DFT results

[r²SCAN+rVV10] ordered Cd₀.₂₅Zn₀.₇₅O [Cm, no. 8], In-for-Zn substitution (site 5 of 6), sublattice concentration 1/12: energy of substitution = 0.27 eV
[SevenNet-0 (machine-learned potential)] Rb₃NaMg₄F₁₂ (rubidium sodium magnesium fluoride) [Im3̄m, no. 229]: V/N = 13.7 Å3/atom
[rev-vdW-DF2] ZrSn₂S₆ (zirconium tin sulfide) [C2/m, no. 12], sheet, 1 layer thick: cleaving energy = 0.29 J/m2
[PET-OMat-S (machine-learned potential)] Ta₄Nb₂CN₂ [C2, no. 5]: V/N = 13.8 Å3/atom
[PET-OMAD-S (machine-learned potential)] intermetallic MoAl₁₂ [Im3̄, no. 204], (001)-oriented surface, 11.4 Å thick layer: surface formation energy = 1.27 J/m2
[GGA-PBEsol] InAl₄P₂As₃ [R3m, no. 160], neutral As antisite on the P site (next to 3 Al and 1 In), 30-site supercell: average outward displacement of the defect's nearest neighbors = 0.063 angstrom, maximum change in position of a host atom = 0.068 angstrom
[PBE+D3(BJ)] Janus PtSSe [P3m1]: V/N = 18.4 Å3/atom
[DFT-LDA] BAs [P63/mmc], sheet, 2 layers: IP = 5.19 eV
[r²SCAN+rVV10] Hf₂Ti₄C₃N₃ [Cm, no. 8], neutral Hf vacancy (next to 2 C and 4 N), pure-element reservoirs, 36-atom supercell (remark: doubtful: it includes the strain energy of another functional's geometry): defect formation energy = 5.25 eV
[GGA-PBEsol] Pb2HfZrO6 [Imm2] (remark: doubtful: the cell and its end members may not have kept one structure): ΔH_mix relative to PbZrO₃ (Amm2) and PbHfO₃ (Amm2) = 0.210 meV/atom
[r²SCAN] intermetallic FeCo₂ [P6̄m2, no. 187], (112̄0)-oriented surface, 4.9 Å thick layer: vacuum work function = 4.37 eV
[GGA-PBEsol] AlIn₃AsSb₃ [R3m, no. 160]: theoretical density = 5.342 g/cm³, mean NN distance = 2.640 angstrom, length of lattice vector a = 8.948 angstrom, cell length c = 10.91 angstrom, Al–neighbour distance averaged over the 4 closest atoms = 2.641 angstrom, In–neighbour distance averaged over the 4 closest atoms = 2.771 angstrom
[GGA-PBE] MoGe (molybdenum germanide) [P6/mmm, no. 191], (101̄0)-oriented surface, 10.9 Å thick layer: mean density of states in a window of roughly ±0.2 eV centred on EF = 0.592 states/eV per atom
[r²SCAN] SnGe [P-3m1], P substituting for Ge (next to 1 Ge and 3 Sn), 25% P: mean density of states in a window of roughly ±0.4 eV centred on EF = 0.190 states/eV per atom
[PBE+D3(BJ)] ordered SiSe₁.₅S₀.₅ [P1, no. 1]: S–neighbour distance averaged over the 2 closest atoms = 2.153 angstrom
[GGA-PBE] Ga₂NP [P3m1, no. 156]: V/N = 16.1 Å3/atom
[GGA-PBEsol] SrPb₃S₂Se₂ [R3̄m, no. 166], K-for-Sr substitution, sublattice concentration 1/4: calculated widest DOS gap near the Fermi level EF = 0.623 eV, calculated E_gap (HOMO-LUMO) = 0.000 eV
[r²SCAN+D3(BJ)] As2SSe2 [Cm], sheet, 1 layer (remark: doubtful): IP = 5.39 eV
[r²SCAN] SbAsO₄, sheet: length of lattice vector a = 4.856 angstrom, unit cell dimension b = 6.980 angstrom, out-of-plane distance between the outermost atoms = 3.295 angstrom
[AM05] intermetallic TiAu₄ [C2/m, no. 12], Cu-for-Au substitution, sublattice concentration 1/24 (remark: doubtful: it includes the strain energy of another functional's geometry): energy of substitution = 0.26 eV
[PBE+D3(BJ)] δ-GaSe [P6₃mc, no. 186], sheet, 2 layers thick: mean NN distance = 2.468 angstrom, out-of-plane distance between the outermost atoms = 12.79 angstrom, mean interlayer distance = 7.964 angstrom
[GGA-PBEsol] Al₆AsP₂Sb₃ [Cm, no. 8]: length of lattice vector a = 7.157 angstrom, unit cell dimension b = 12.40 angstrom, cell length c = 7.190 angstrom, theoretical density = 3.664 g/cm³, mean NN distance = 2.464 angstrom, β (conventional cell) = 109.4 °
[GGA-PBE] A15 Nb₃Ge [Pm3̄n, no. 223], neutral Nb vacancy, 32-site supercell (remark: doubtful): mean density of states in a window of roughly ±0.4 eV centred on EF = 0.952 states/eV per atom
[GGA-PBE] intermetallic Ta₂V [I4/mmm, no. 139], (110)-oriented surface, 9.0 Å thick layer: vacuum work function = 4.90 eV
[GGA-PBEsol] Ge, (111)-oriented surface, 16.4-Å-thick slab passivated with hydrogen: distance between the slab's top and bottom atomic planes, not counting H = 13.85 angstrom, d_min (non-H atoms only) = 2.450 angstrom
[PBE+D3(BJ)] MoTaS₂Se₂ [P3m1, no. 156], neutral Se vacancy (next to 3 Ta), 24-site supercell: average outward displacement of the defect's nearest neighbors = 0.148 angstrom, maximum change in position of a host atom = 0.329 angstrom
[DFT-LDA] Si3CGe2 [P3m1], neutral Ge vacancy (site 1 of 2), 24-atom cell: mean density of states in a window of roughly ±0.4 eV centred on EF = 0.241 states/eV per atom
[GGA-PBE] MgSiO₃ [C2/m, no. 12], (100)-oriented surface, 15.5 Å thick layer (remark: doubtful: it includes the strain energy of another functional's geometry): surface formation energy = 0.84 J/m2
[HSE] rock-salt SnSe, (110)-oriented surface, 8.4 Å thick layer: calculated energy gap = 1.10 eV; vs experiment: bulk SnSe (Pnma): band gap = 0.9 eV (approximate)
[PBE+D3(BJ)] HfSSe [C2/m], sheet, 3 layers: cleaving energy = 0.42 J/m2
[GGA-PBEsol] VWCN [R3m, no. 160], (112̄0)-oriented surface, 7.5 Å thick layer: mean density of states in a window of roughly ±0.2 eV centred on EF = 0.632 states/eV per atom
[RPBE] CaH₄CdO₄, sheet: electron affinity = 1.54 eV